First-principles data

When platinum pernitride in Pa-3 (at 300 K) is calculated with DFT-r2SCAN, the phonon frequency below which 50% of the heat is carried is 122 cm⁻¹ and the phonon frequency below which 90% of the heat is carried is 205 cm⁻¹.

We ran r2SCAN+U on Sr6NiRu2O12 in C2/m (at 300 K) and found that its phonon frequency below which 50% of the heat is carried is 57 cm⁻¹ and its phonon frequency below which 90% of the heat is carried is 208 cm⁻¹.